First-principles data

With r²SCAN, we obtain for PdAu4Ag5 [P4/mmm] an a-axis lattice constant of 2.877 Å and a c-axis lattice parameter of 20.65 Å.
Calculations on Se replacing Cl (Se(Cl)) (site 5 of 6) in MnAgLi2Cl6 [P1] (doped with 5.56% selenium) with r²SCAN (remark: doubtful) yield an a-axis lattice constant of 6.297 Å, a unit cell dimension b of 6.367 Å, a c-axis lattice parameter of 6.840 Å, an average bond length at the dopant site (4 nearest neighbors) of 2.635 Å and a change in average atomic volume of 0.452 %.
With r²SCAN, we obtain for O replacing N (O(N)) in V4CP2N [P-3m1] (substituted fraction x = 1/4) an a-axis lattice constant of 3.043 Å, a c-axis lattice parameter of 10.98 Å, an average bond length at the dopant site (6 nearest neighbors) of 2.250 Å and a change in average atomic volume of 0.361 %.
With r²SCAN, we obtain for CuCo3NbTa [R3m] an a-axis lattice constant of 4.791 Å and a c-axis lattice parameter of 11.44 Å.